Calculated properties

[transition-state theory on r2SCAN+rVV10 (no better than guessing on published processes)] bare Mo(110) versus amorphous Si3N4 with 4.3 NH2 and 4.3 NH per nm², initial uptake of MoCl5 after the inhibitor hexafluoroacetylacetone (enol) (100 Pa; a layer with a one-molecule gap in each cell wherever it stays), precursor at 10 Pa (remark: this method missed its lab check on sticking probabilities; first steps on ideal surfaces, not a film's selectivity; one patch of a glass that a learned potential made; the slab has a lower form; this approach missed its lab check on selectivity; uptake on Mo(110) may be too high; uptake on Si3N4 is rough): log10 of the Mo(110)/Si3N4 uptake rate ratio at 250 °C = 3.8, log10 of the Mo(110)/Si3N4 uptake rate ratio at 400 °C = 4.1, log10 of the Mo(110)/Si3N4 uptake rate ratio at 550 °C = 4.2